Simulation summary

We ran ωB97M-V/SMD//B3LYP-D4 with no outer waters on aqueous-phase [La(C2H5O7P2)(H2O)5] (distorted dodecahedral, singlet, ligand bound by 3 phosphoryl O, protonated at alcohol O and phosphoryl O; ligand, in any protonation state: 1-hydroxyethane-1,1-diphosphonate) and found that its La partial atomic charge (IAO) is 1.69 e, its IAO charge on the 1-hydroxyethane-1,1-diphosphonate ligand is -2.26 e, its mean q_IAO per H₂O ligand is 0.11 e and its intrinsic atomic orbital (IAO) charge of the most positive hydrogen is 0.428 e.